With DD-RSH-CAM, we obtain for F$_{Se}$ in As$_{2}$Se$_{3}$ [No. 12] (Wyckoff letter i, multiplicity 4, bonded to 3 As, mean bond length 2.64 Å) a minimum F–As interatomic distance in charge state +1 of 1.76 Å, a F off-site displacement, q = +1 of 0.90 Å, a minimum F–As interatomic distance in charge state -1 of 1.78 Å and a F off-site displacement, q = -1 of 1.04 Å.